{"formula": "CaZn2Sb2", "sg": "P-3m1", "case": "(10-11) surface, 6.8 Å film", "xc": "PET-MAD-S 1.6 (machine-learned potential)", "γ_surf [J m⁻²]": 0.41}
{"formula": "Rh₃Ni₄", "case": "slab cut parallel to the (001) plane, film thickness ~12 Å, {100}-oriented with respect to the parent cubic axes", "xc": "r²SCAN", "remark": "doubtful", "work function φ [eV]": 5.08}
{"formula": "Y2SnC", "sg": "P63/mmc", "case": "(11-20) surface, 9.0 Å film", "xc": "PBEsol", "D(E) averaged from about 0.2 eV below to about 0.2 eV above EF [states/eV per atom]": 0.396}
{"formula": "Pb2HgS3", "sg": "C2/m", "case": "(100) surface, 12.0 Å film", "xc": "HSE06", "γ_surf [J m⁻²]": 0.21}
{"formula": "(100)-oriented Sr₂Sc₂Bi₂S surface", "sg": "#139", "case": "9.7 Å slab", "xc": "PBEsol", "work function φ [eV]": 2.88}
{"formula": "Cs₂NiCl₅", "sg": "#107", "xc": "DD-r2SCANH", "calculated energy band gap [eV]": 2.45}
{"formula": "MnCoGe", "sg": "P63/mmc", "case": "V substituting for Ge, 1 in 12", "xc": "SevenNet-l3i5 (machine-learned potential)", "energy of substitution [eV]": 0.34}
{"formula": "W₂Mo₂STe₇", "sg": "#156", "case": "neutral vacant Te site (site 6 of 7), 36-atom host supercell", "xc": "r2SCAN+rVV10", "calculated energy gap between occupied and unoccupied states [eV]": 0.052}
{"formula": "Cu3AsSe4", "sg": "P-43m", "case": "Sb substituting for Se, 1 in 16", "xc": "optPBE-vdW", "remark": "doubtful: it includes the strain energy of another functional's geometry", "energy of substitution [eV]": 0.78}
{"formula": "(112̄0)-oriented RbHgBiBr₆ surface", "sg": "#149", "case": "11.0 Å slab", "xc": "LDA", "ionization potential (IP) [eV]": 6.68}
{"formula": "Pt₂CuAl", "sg": "#139", "case": "neutral Pt antisite on the Cu site, 32-atom host supercell", "xc": "PBEsol", "D(E) averaged from about 0.4 eV below to about 0.4 eV above EF [states/eV per atom]": 0.286}
{"formula": "Hf₂Au₂In", "sg": "#136", "xc": "MACE-MPA-0 (machine-learned potential)", "elastic modulus C44 [GPa]": 44.31, "isotropic Poisson ratio (VRH)": 0.362, "longitudinal wave velocity of the polycrystalline aggregate [km s⁻¹]": 3.633, "polycrystalline shear wave velocity [km s⁻¹]": 1.689, "Debye characteristic temperature from elastic data [K]": 207.5}